Simulation summary

With SCAN0, we obtain for KSiH3 in P21/m a calculated direct band gap of 3.875 eV.
Experiment gives ZrZn2 (Fd-3m) a formation enthalpy of -148 kJ/mol (298 K). Calculations on ZrZn2 in P-62m with r2SCAN yield a formation energy per atom of -0.3 eV per atom.
Calculations on the sodium indium iodide NaIn₂I₃ in Immm (biaxially strained by -4.5% in the (010) plane) with LDA yield a lowest Γ-point phonon frequency excluding acoustic modes (imaginary reported as negative) of -28.70 cm^-1.
Calculations on the yttrium platinum oxide Y₂PtO₂ in I4/mmm with SevenNet-l3i5 (machine-learned potential) yield a bulk modulus K of 74 GPa.
With OFR2, we obtain for the Sr-Pd-Al-Ga compound Sr₂PdAl₂Ga in P6̄m2 an average volume per atom of 25 Å^3/atom.
Calculations on the zirconium titanium silicide ZrTiSi in P4/nmm with PBEsol (remark: without LO-TO splitting) yield an ω_max(Γ) of 357 cm^-1.
With HSE06, we obtain for L12-ordered Cu₃Ag (lattice parameters set to PdCu₃ values) a calculated band-gap energy of 0.0 eV.
Calculations on ZnAu₂SiSe₂S₂ in C2 with r2SCAN yield a bulk modulus K of 42 GPa.
Calculations on the Y-Ag-Au-In compound Y₂AgAu₃In₂ in P4̄m2 with PBEsol yield a calculated band-gap energy of 0.0 eV.
With OFR2, we obtain for BaMg3La2 in P4/mmm (-1.5% uniaxial strain along [110]) an average volume per atom of 33 Å^3/atom.
With r²SCAN+rVV10, we obtain for FeCo2Pb in Fm-3m a calculated band-gap energy of 0.0 eV.
Calculations on the zirconium niobium titanium germanide ZrNbTi₂Ge₂ in I4mm with HISS yield a calculated band-gap energy of 0.0 eV.
Calculations on the titanium zirconium molybdenum carbide Ti₄ZrMo₃C₄ in R3m with vdW-DF-C09 (remark: doubtful: it includes the strain energy of another functional's geometry) yield a formation energy per atom of -0.5 eV per atom.
With PBEsol, we obtain for Pb₆SiO₈ in F4̄3m a CBM effective mass of 0.43 m_e.
With PBEsol, we obtain for SnZn₂SiAs₄ in I4̄2m (biaxially strained by +1.6% in the (001) plane) a ΔE vs. the undeformed cell of 3.493 meV/atom and an average in-plane stress (σ_xx + σ_yy)/2 (tensile > 0) of 1.489 GPa.
Calculations on the molybdenum carbide Mo₂C in P3̄m1 with PBEsol yield an average volume per atom of 12 Å^3/atom.
Calculations on the Fe-Ga-Al compound Fe₃Ga₂Al in P4/mmm with BEEF-vdW (remark: without LO-TO splitting) yield an ω_max(Γ) of 313 cm^-1.
With M06-2X, we obtain for LiBa4CuC2O10 in I-42m (+1.5% uniaxial strain along [100], other dimensions held) a calculated direct band gap of 6.518 eV.
Calculations on the Ta-Rh-Ni compound TaRh₂Ni in P4/mmm with r2SCAN yield a lowest Γ-point phonon frequency excluding acoustic modes (imaginary reported as negative) of 124.0 cm^-1.
Calculations on the zirconium sulfide ZrS₃ in P2₁/m (uniaxial [100] strain of +2.25%) with r²SCAN+D3(BJ) yield a longest Zr bond length in the first coordination shell of 2.765 Å and an average transverse strain of -0.333 %.
Calculations on the bismuth aluminum selenide BiAlSe₃ in R3m with rVV10 yield an average volume per atom of 26 Å^3/atom.
Calculations on MgPSe₂Br in C2/m with mTASK (remark: doubtful) yield a CBM effective mass of 0.39 m_e.
Calculations on Rh₂LaSi₂N in I4/mmm with rev-vdW-DF2 yield a density of states within about 0.2 eV of the Fermi energy of 0.373 states/eV per atom.
With PBEsol, we obtain for WV₃Si₂C₂ in P3m1 an elastic constant C33 of 346.7 GPa, an elastic constant C44 of 198.3 GPa, a Hill-averaged Poisson ratio of 0.273, a speed of sound (longitudinal, polycrystalline) of 7.200 km s⁻¹, a v_t (polycrystal) of 4.021 km s⁻¹ and an elastic Debye temperature θ_D of 591.0 K.
With HSE06, we obtain for Al2BP3 in I-4m2 (+2.25% shear strain between [001] and [110]) a calculated band-gap energy of 1.7 eV.
With WC, we obtain for ZnAu₂SiS₄ in I4̄2m (remark: doubtful: the gap is so narrow that the bands may be inverted) a hole effective mass (harmonic mean over directions) of 0.167 m_e.
With optB88-vdW, we obtain for CrB-type YGe in Cmcm a density of states within about 0.2 eV of the Fermi energy of 0.530 states/eV per atom and an average Fermi velocity of 4.405 10⁵ m/s.
With r2SCAN, we obtain for the rubidium gold copper selenide Rb₂AuCuSe₂ in C2/m (uniaxial [100] strain of -1%) (remark: without LO-TO splitting) an ω_max(Γ) of 311 cm^-1.
With r2SCAN, we obtain for NaRbH₂I₄ in I222 (remark: without LO-TO splitting) an ω_max(Γ) of 789 cm^-1.
Calculations on the Pt-Cd-In compound Pt₉CdIn₂ in P3̄m1 with LDA yield an average volume per atom of 16 Å^3/atom.
Calculations on the Pd-Au-Zn compound PdAuZn in I4mm with PET-OMAD-S (machine-learned potential) yield a G_H of 37.39 GPa, a modulus of elasticity (Hill average) of 104.0 GPa, an elastic constant C11 of 191.4 GPa, an elastic constant C12 of 134.3 GPa, an elastic constant C13 of 150.5 GPa and an elastic constant C33 of 169.8 GPa.
Calculations on the sodium lithium gold fluoride NaLiAu₂F₈ in C2/m (+3.6% biaxial strain parallel to (001), zero out-of-plane strain) with GW (G0W0 from r²SCAN) yield a calculated band-gap energy of 6.8 eV.